Task: estimate the r2SCAN result for Sr₄MnO₅ [Pmn2₁].
Answer: magnetic moment 0.00 μB per atom